Computed values

Pt on Ru(0001) at 25 °C and 10000 Pa with −1% applied strain / PBE / minimum site-exchange energy with the second layer 0.52 eV / energy barrier for O + H 0.66 eV / log10 of the cleaning time in s -2.05